DFT results

Ni4PdPtFe2 (P4/mmm, No. 123)
functional: LDA
formation enthalpy: -0.1 eV atom⁻¹

MnBeTe2 (I-42d, No. 122)
functional: HSE
remark: doubtful: it includes the strain energy of another functional's geometry
formation enthalpy: -0.6 eV atom⁻¹

SnInNi (F-43m, No. 216)
functional: LDA
formation enthalpy: -0.3 eV atom⁻¹

Pd2Nb (Immm, No. 71)
functional: GGA-PBEsol
formation enthalpy: -0.5 eV atom⁻¹

PdNiZrSi2 (I-4m2, No. 119)
functional: HSE
formation enthalpy: -0.9 eV atom⁻¹

ordered Nb0.375Ta0.625 (P4/mmm, No. 123)
functional: r²SCAN-L
remark: doubtful: it includes the strain energy of another functional's geometry
formation enthalpy: 0.0 eV atom⁻¹

LaTiPt2Ge2 (P-3m1)
functional: RPA@r²SCAN
formation enthalpy: -1.0 eV atom⁻¹

Al2Co3Ta (P4/mmm, No. 123)
functional: RPA@PBEsol
remark: doubtful: it includes the strain energy of another functional's geometry
formation enthalpy: -0.4 eV atom⁻¹